DFT results

According to DFT (PBEsol), the neutral zinc vacancy in ZnGePAs [R3m] (supercell size: 28 atoms, reference: pure elements) has an E_f of 2.46 eV.
According to DFT-LDA, neutral interstitial aluminum in InAlPAs [Pmm2] (supercell size: 32 atoms, reference: pure elements) has an E_f of 3.21 eV.